First-principles data

Compound & Symmetry & Case & Method & Result \\
\hline
AgCu & P4/nmm, No. 129 & - & optB86b-vdW & volume 14 Å³/atom \\
AlBCu$_2$Se$_4$ & I-4, No. 82 & [001] axis strained uniaxially by -1.5% & r2SCAN & volume 19 Å³/atom \\
BGaP$_2$ & P3m1, No. 156 & - & MS-PBEl & enthalpy of formation -0.2 eV per atom \\
O$_{11}$Ta$_2$W$_2$ & R-3m, No. 166 & - & rVV10 & Hill-averaged shear modulus G$_H$ 25.55 GPa; E$_{Hill}$ 66.32 GPa; single-crystal elastic constant C11 151.8 GPa; single-crystal elastic constant C12 76.96 GPa; single-crystal elastic constant C13 32.17 GPa \\